Simulation summary

* wurtzite AlN, (Vac<sub>Al</sub> + S<sub>N</sub>) complex, charge -1, spin 1/2, about C1 symmetry, nucleus: Al with 4 N at 1.87 to 1.89 Å, 1.89 Å from the atom with the most spin: HSE (remark: the isotropic part lacks core polarization) smallest-magnitude principal value of the ²⁷Al hyperfine tensor -23.3 MHz, intermediate-magnitude principal value of the ²⁷Al hyperfine tensor -26.8 MHz, largest-magnitude principal component of A(²⁷Al) -27.2 MHz